Computed values

formula  space group  system  method  formation energy [eV/atom]
monoclinic Ti2WAl2  C2/m, #12  -  DFT-HSE06  -0.26
monoclinic RbAg2AuS2  C2/m, #12  C2/m ordered phase, 33% dissimilar pairs  DFT-PBEsol  -0.41